Calculated properties

hexagonal Ni7Hf [P-6m2]; SCAN; total magnetic moment per atom 0.3 μB per atom
trigonal ZnCoBa2O2S2 [P3m1]; PBEsol+SOC; total magnetic moment per atom 0.4 μB per atom
Ti2CoCu [I4/mmm]; LDA; total magnetic moment per atom 0.0 μB per atom
rhombohedral LiRu2Mn [R-3m], at 9 GPa; GGA-PBEsol; total magnetic moment per atom 0.0 μB per atom
rhombohedral BiCo2SbO6 [R-3], ferromagnetic; HSE; total magnetic moment per atom 0.6 μB per atom
hexagonal GaRhPu [P-62m]; BLYP+SOC (remark: not the ground state); total magnetic moment per atom 1.5 μB per atom
Pt6Mn5Fe [C2/m]; HSE (remark: not the ground state); total magnetic moment per atom 2.2 μB per atom
rhombohedral YRuF6 [R-3m], at the lattice parameters of RuAuF6; WC; total magnetic moment per atom 0.1 μB per atom
orthorhombic AlPt2Mn [Cmmm], (010)-plane biaxial strain: +2%; WC (remark: not the ground state); total magnetic moment per atom 1.1 μB per atom
trigonal Co5Ir2Pt3 [P3m1], (0001)-plane biaxial strain: +2.25%; r²SCAN; total magnetic moment per atom 1.2 μB per atom
orthorhombic UGe2 [Cmmm]; HSE; total magnetic moment per atom 0.6 μB per atom; vs measured: saturation moment per atom 0.467 μB (low temperature)
trigonal PtFeSe [P-3m1]; rSCAN; total magnetic moment per atom 1.0 μB per atom